First-principles data

* VK₂As₂ (space group Ibam): r2SCAN+rVV10 computed min. direct gap 0.24 eV
* Zn₂RaSi₂O₇ (space group Cmcm): HSE06 computed min. direct gap 5.21 eV, computed Eg (with SOC) 4.99 eV, computed direct gap Eg,dir with spin-orbit coupling included 5.21 eV
* SnCaSr₂Se₄ (space group P2/m): HSE06 computed min. direct gap 2.40 eV, computed Eg (with SOC) 2.28 eV, computed direct gap Eg,dir with spin-orbit coupling included 2.35 eV
* ScSr₂LiB₄O₁₀ (space group P2₁/c): r2SCAN computed min. direct gap 5.40 eV
* Ba₂IF₃ (space group P-3m1): HSE06 computed min. direct gap 5.89 eV, computed Eg (with SOC) 5.54 eV, computed direct gap Eg,dir with spin-orbit coupling included 5.54 eV
* Eu5O4(SeO3)2Br3 (space group C2/m): HSE06 computed min. direct gap 2.23 eV
* KNiAsO₄·H₂O (space group Pmn2₁): HSE06 computed min. direct gap 5.15 eV
* CoTcTiGe (space group F-43m): HSE06 computed min. direct gap 0.89 eV, computed Eg (with SOC) 0.87 eV, computed direct gap Eg,dir with spin-orbit coupling included 0.87 eV
* BiYBr₆ (space group C2): HSE06 computed min. direct gap 4.43 eV, computed Eg (with SOC) 3.20 eV, computed direct gap Eg,dir with spin-orbit coupling included 3.28 eV
* Cs2CdF5 (space group P4/mmm): HSE06 computed min. direct gap 0.76 eV
* Cr₂LaCaO₆ (space group Pmn2₁): HSE06 computed min. direct gap 1.68 eV
* LiPdAlF6 (space group P-31c): HSE06 computed min. direct gap 4.51 eV
* Ca₆P₂N (space group P2₁/c): HSE06 computed min. direct gap 0.25 eV
* C10H10CrO5S (space group P-1): HSE06 computed min. direct gap 3.27 eV, computed Eg (with SOC) 3.24 eV
* NH₄Sb₄F₁₃ (space group I-4): HSE06 computed min. direct gap 6.30 eV, computed Eg (with SOC) 6.02 eV, computed direct gap Eg,dir with spin-orbit coupling included 6.25 eV
* MnCuNa₂S₄ (space group C2): HSE06 computed min. direct gap 0.19 eV